DFT results

1. Cu2LuLaO2Se2 (P4mm, tetragonal), (100)-plane biaxial strain: -2%: HSE06 calculated minimum vertical band gap 2.099 eV
2. gold silver chloride (AuAgCl6) (R-3, rhombohedral): DD-PBE0 (remark: doubtful: the step to a band edge, which was taken from another method's bands, may not hold here) calculated minimum vertical band gap 1.342 eV
3. SnSi3Ge6 (Cm): DD-PBE0 calculated minimum vertical band gap 0.808 eV
4. InGa5As3Sb3 (P3m1): HSE06 calculated minimum vertical band gap 0.217 eV
5. calcium aluminum selenide (Ca2Al2Se5) (P-3m1, trigonal): DD-r2SCANH calculated minimum vertical band gap 2.446 eV
6. β-MoZnO4, (100)-plane biaxial strain: -1.5%: DD-RSH-CAM calculated minimum vertical band gap 4.797 eV [experiment: unstrained MoZnO4 (wolframite, P2/c): band gap = 3.22 eV]
7. Al2SSe2 (Cc, monoclinic), (010)-plane biaxial strain: +2%: r2SCAN+D3(BJ) calculated minimum vertical band gap 3.198 eV
8. In2Te5(I) (Cc, monoclinic): HSE06+D3(BJ) calculated minimum vertical band gap 1.523 eV, hole effective mass m_h* harmonically averaged over directions 0.335 m0
9. silver copper gallium selenide (AgCuGa2Se4) (I-4, tetragonal), at 6 gigapascals: HSE06 calculated minimum vertical band gap 1.608 eV
10. SiH3Br (Cmc2_1, orthorhombic), at 4 gigapascals: HSE06+D3 calculated minimum vertical band gap 5.796 eV
11. LuSc2AlN4 (R3m): RS-DDH calculated minimum vertical band gap 2.280 eV
12. hafnium selenide (HfSe3) (P2_1/m, monoclinic), under uniaxial strain of +0.75% in the [010] direction: HISS calculated minimum vertical band gap 1.714 eV